| formula | space group | method | result |
|---|---|---|---|
| SrMn7O12 (strontium manganese oxide) | Im-3, No. 204 | r2SCAN+U | interband ε2 (0.5 eV) 7.8; interband ε2 (0.75 eV) 8.9; interband ε2 (1 eV) 7.5; interband ε2 (1.25 eV) 4.4; interband ε2 (1.5 eV) 2.3; interband ε2 (2 eV) 3.3 |
| GdSi (gadolinium silicide) | Pnma, No. 62 | r2SCAN | interband ε2 (3 eV) 13; interband ε2 (5 eV) 9.4 |
| Pt4Cu3Zn | I4/mmm | r2SCAN | interband ε2 (3 eV) 14; interband ε2 (5 eV) 5.5 |
| intermetallic RhCu3Ga3 | P63/m, No. 176 | r2SCAN | interband ε2 (0.5 eV) 97; interband ε2 (0.75 eV) 50; interband ε2 (1 eV) 23; interband ε2 (1.25 eV) 16; interband ε2 (1.5 eV) 15; interband ε2 (2 eV) 15 |
| intermetallic Hf3Ga5 | Cmcm, No. 63 | r2SCAN | interband ε2 (0.5 eV) 48; interband ε2 (0.75 eV) 36; interband ε2 (1 eV) 30; interband ε2 (1.25 eV) 28; interband ε2 (1.5 eV) 25; interband ε2 (2 eV) 21 |
| AgCoSe4 | P2/m | r2SCAN | interband ε2 (0.5 eV) 3.7; interband ε2 (0.75 eV) 15; interband ε2 (1 eV) 24; interband ε2 (1.25 eV) 25; interband ε2 (1.5 eV) 29; interband ε2 (2 eV) 14 |
| Zr5TiN6 | C2/m | r2SCAN | interband ε2 (0.5 eV) 19; interband ε2 (0.75 eV) 6.5; interband ε2 (1 eV) 3.5; interband ε2 (1.25 eV) 2.3; interband ε2 (1.5 eV) 2.0; interband ε2 (2 eV) 1.8 |
| Ba2Sr3In5Sn | P-6m2 | r2SCAN | interband ε2 (0.5 eV) 24; interband ε2 (0.75 eV) 25; interband ε2 (1 eV) 37; interband ε2 (1.25 eV) 44; interband ε2 (1.5 eV) 25; interband ε2 (2 eV) 21 |
| B33 ZrNi | Cmcm | r2SCAN | interband ε2 (3 eV) 18; interband ε2 (5 eV) 9.6 |
| Ca2Mn2Si2C | I4/mmm, No. 139 | r2SCAN+rVV10 | interband ε2 (3 eV) 11; interband ε2 (5 eV) 6.6 |
| intermetallic CoNi | P-3m1, No. 164 | r2SCAN | interband ε2 (3 eV) 13; interband ε2 (5 eV) 4.4 |
| intermetallic Ca2MgIn3 | Fmmm, No. 69 | r2SCAN | interband ε2 (3 eV) 12; interband ε2 (5 eV) 3.9 |
| intermetallic Sr2Au2Pb | Cmmm, No. 65 | r2SCAN | interband ε2 (3 eV) 6.3; interband ε2 (5 eV) 4.8 |
| SrY4Rh5 | P4/mmm | r2SCAN | interband ε2 (0.5 eV) 60; interband ε2 (0.75 eV) 37; interband ε2 (1 eV) 30; interband ε2 (1.25 eV) 19; interband ε2 (1.5 eV) 14; interband ε2 (2 eV) 9.7 |
| Hg4TeSeS2 | I-42m | r2SCAN+rVV10 | interband ε2 (3 eV) 6.7; interband ε2 (5 eV) 7.7 |
| intermetallic Ag12AlSn3 | P4/mmm, No. 123 | r2SCAN | interband ε2 (3 eV) 8.8; interband ε2 (5 eV) 4.4 |
| intermetallic Ba2PdPtZn6 | Fm-3m, No. 225 | r2SCAN | interband ε2 (3 eV) 13; interband ε2 (5 eV) 5.9 |
| CaLaPt2 | Fm-3m | r2SCAN | interband ε2 (3 eV) 10; interband ε2 (5 eV) 11 |
| intermetallic SmZn5 | P6/mmm, No. 191 | r2SCAN | interband ε2 (3 eV) 22; interband ε2 (5 eV) 8.0 |
| intermetallic BaCaAu2Sn2 | P-3m1, No. 164 | r2SCAN | interband ε2 (3 eV) 11; interband ε2 (5 eV) 5.8 |
| La2YRh4As3 (lanthanum yttrium rhodium arsenide) | P-4m2, No. 115 | r2SCAN | interband ε2 (0.5 eV) 26; interband ε2 (0.75 eV) 23; interband ε2 (1 eV) 27; interband ε2 (1.25 eV) 22; interband ε2 (1.5 eV) 16; interband ε2 (2 eV) 19 |
| intermetallic CaAu6Zn4 | P-6m2, No. 187 | r2SCAN | interband ε2 (0.5 eV) 95; interband ε2 (0.75 eV) 70; interband ε2 (1 eV) 58; interband ε2 (1.25 eV) 37; interband ε2 (1.5 eV) 24; interband ε2 (2 eV) 12 |
| Ca2Rh5InGe2 (calcium rhodium indium germanide) | P4/mbm, No. 127 | r2SCAN | interband ε2 (0.5 eV) 48; interband ε2 (0.75 eV) 30; interband ε2 (1 eV) 27; interband ε2 (1.25 eV) 24; interband ε2 (1.5 eV) 19; interband ε2 (2 eV) 18 |
| Pd5BiAs (palladium bismuth arsenide) | P4/mmm, No. 123 | r2SCAN | interband ε2 (0.5 eV) 44; interband ε2 (0.75 eV) 26; interband ε2 (1 eV) 21; interband ε2 (1.25 eV) 26; interband ε2 (1.5 eV) 29; interband ε2 (2 eV) 22 |
| ZrZnSi (zirconium zinc silicide) | Pnma, No. 62 | r2SCAN | interband ε2 (3 eV) 17; interband ε2 (5 eV) 13 |
| intermetallic WCr2 | Fd-3m, No. 227 | r2SCAN | interband ε2 (0.5 eV) 92; interband ε2 (0.75 eV) 50; interband ε2 (1 eV) 38; interband ε2 (1.25 eV) 41; interband ε2 (1.5 eV) 37; interband ε2 (2 eV) 39 |
| SrCaSi2 (strontium calcium silicide) | Pmc21, No. 26 | r2SCAN | interband ε2 (0.5 eV) 6.8; interband ε2 (0.75 eV) 10; interband ε2 (1 eV) 12; interband ε2 (1.25 eV) 9.7; interband ε2 (1.5 eV) 6.1; interband ε2 (2 eV) 13 |
| CaHfZnSb3 (calcium hafnium zinc antimonide) | P21/m, No. 11 | r2SCAN+rVV10 | interband ε2 (0.5 eV) 20; interband ε2 (0.75 eV) 12; interband ε2 (1 eV) 15; interband ε2 (1.25 eV) 16; interband ε2 (1.5 eV) 13; interband ε2 (2 eV) 13 |
| Zr3RhAl3Si2 (zirconium rhodium aluminum silicide) | P-62m, No. 189 | r2SCAN | interband ε2 (0.5 eV) 56; interband ε2 (0.75 eV) 40; interband ε2 (1 eV) 32; interband ε2 (1.25 eV) 25; interband ε2 (1.5 eV) 20; interband ε2 (2 eV) 23 |
| intermetallic Pd2In | C2/m, No. 12 | r2SCAN | interband ε2 (3 eV) 9.1; interband ε2 (5 eV) 6.6 |
| LaMg4Cu2 | Cmmm | r2SCAN | interband ε2 (3 eV) 11; interband ε2 (5 eV) 2.9 |
| InTi4S8 (indium titanium sulfide) | R-3m, No. 166 | r2SCAN | interband ε2 (0.5 eV) 11; interband ε2 (0.75 eV) 13; interband ε2 (1 eV) 15; interband ε2 (1.25 eV) 14; interband ε2 (1.5 eV) 9.4; interband ε2 (2 eV) 11 |